Simulation summary

We ran the study of a defect (r2SCAN, against HSE06's band edges) on a Zn_i center in rock-salt zinc monoxide [#225] and found that its formation energy of the defect with the Fermi level at mid-gap, under growth conditions that favour it is 1.78 eV and its ΔEf of the interstitial (EF at mid-gap, μ of the pure element) is 1.78 eV.
We ran r2SCAN+U on trigonal LaMnSbO6 [#149] and found that its ρ is 5.74 g cm⁻³ and its energy above the convex hull of competing phases is -44 meV per atom.
We ran r2SCAN meta-GGA on tetragonal HfNi15Sn4 [#123] and found that its ρ is 10.15 g cm⁻³, its energy above the convex hull of competing phases is 6 meV per atom, its cohesive energy (E_coh) is 4.66 eV per atom and its density of states at the Fermi level is 0.44 per eV per atom.
When CaB4O7 [Pmn21] is calculated with a calculation of effective masses (r2SCAN on HSE06's structure, without spin-orbit coupling), the electron effective mass for density of states calculations is 2.21 m0, the hole density-of-states effective mass is 7.64 m0, the ⟨mh*⟩ is 4.23 m0, the minimum CB to CB+1 separation ΔE_min around the CBM is 0.23 eV, the electron effective mass in the lightest direction is 1.52 m0 and the electron effective mass in the heaviest direction is 4.22 m0.
When hexagonal LaZn5 [#191] is calculated with r2SCAN+rVV10, the bulk modulus B is 85 GPa.
We ran r2SCAN+rVV10, against HSE06's band edges on a Pd_Sb center in triclinic ordered Sb2Se2.25S0.75 [#2] and found that its EC − ED is 1.20 eV, its acceptor CTL w.r.t. VBM is 0.28 eV and its ionization energy of the deepest defect level, measured from the nearer band edge is 0.31 eV.
When trigonal Ba3SrTa2O9 [#164] is calculated with HSE06 hybrid DFT, the computed bandgap is 5.05 eV.
When orthorhombic Y4ZnTe3 [#65] is calculated with r2SCAN+rVV10, the enthalpy of formation is -1.28 eV per atom.
We ran HSE06 hybrid DFT on monoclinic TiGe2O6 [#15] and found that its total magnetic moment per atom is 0.00 μB/atom.
When monoclinic Ba2Bi2O5 [#14] is calculated with r2SCAN+rVV10, the splitting between the lowest and next conduction bands at the conduction band minimum is 1.17 eV, the closest approach in energy of the top valence band to the next lower band around the VBM is 0.10 eV, the hole effective mass in the lightest direction is 1.18 m0, the effective hole mass mh* along the direction of largest mass is 2.28 m0, the depth of the highest opposite-spin valence state below the valence band maximum is 0.00 eV and the splitting between the top two valence bands at the VBM is 0.23 eV.
We ran r2SCAN meta-GGA on Rh2Sn3 [P63/mmc] and found that its enthalpy of formation is -0.40 eV per atom.
We ran r2SCAN+rVV10 on monoclinic CuPtAsSe2 [#13] and found that its enthalpy of formation is 0.00 eV per atom.
We ran r2SCAN meta-GGA on tetragonal KNaNdTaO5 [#129] and found that its separation between the STH level and the top of the valence band is 2.61 eV and its stabilisation energy of the self-trapped hole relative to the delocalised hole is 0.81 eV.
When the (101) surface of La12Sn5Se28 [P1] is calculated with r2SCAN+rVV10, the surface energy is 0.69 J/m².
When AgHgSe [C2/m] is calculated with HSE06 hybrid DFT, the computed bandgap is 1.17 eV.
When rhombohedral Sr9Ca17BeO27 [#160] is calculated with r2SCAN meta-GGA, the modulus of elasticity in shear is 66 GPa and the modulus of elasticity in tension is 162 GPa.